{"formula": "V5MoRu4", "sg": "P4/mmm", "xc": "DFT (r2SCAN)", "elastic constant C11 [GPa]": 403, "elastic constant C12 [GPa]": 175, "elastic constant C13 [GPa]": 176, "elastic constant C33 [GPa]": 399, "elastic constant C44 [GPa]": 97.3, "elastic constant C66 [GPa]": 97.0}
{"formula": "Si2Zr3", "sg": "#127", "xc": "DFT (r2SCAN)", "elastic constant C11 [GPa]": 287, "elastic constant C12 [GPa]": 60.5, "elastic constant C13 [GPa]": 88.5, "elastic constant C33 [GPa]": 199, "elastic constant C44 [GPa]": 109, "elastic constant C66 [GPa]": 87.7}
{"formula": "CuLaMgSe3", "sg": "#11", "xc": "DFT (r2SCAN)", "elastic constant C46 [GPa]": -2.3}
{"formula": "Nd2PdGa12", "sg": "P4/nbm", "xc": "DFT (r2SCAN)", "elastic constant C11 [GPa]": 121, "elastic constant C12 [GPa]": 48.4, "elastic constant C13 [GPa]": 55.9, "elastic constant C33 [GPa]": 166, "elastic constant C44 [GPa]": 55.2, "elastic constant C66 [GPa]": 41.7}